DFT results

B3 AlP, +2.25% shear strain between [110] and [001]
functional: PBE0
remark: doubtful: it includes the strain energy of another functional's geometry
E_strained − E_unstrained: 2.238 meV atom⁻¹

Ag2CuSn in No. 11, -1.2% biaxial strain in the (001) plane
functional: PBE
remark: doubtful
E_strained − E_unstrained: 1.075 meV atom⁻¹

Si2GeO6 in C222, +1.6% uniaxial strain along [100]
functional: PET-OMat-S (machine-learned potential)
E_strained − E_unstrained: 1.439 meV atom⁻¹
longitudinal stress in uniaxial tension (+) or compression (−): 1.935 GPa

FeRu in No. 123, +1% uniaxial strain along [100]
functional: SevenNet-l3i5 (machine-learned potential)
E_strained − E_unstrained: 0.544 meV atom⁻¹
longitudinal stress in uniaxial tension (+) or compression (−): 1.206 GPa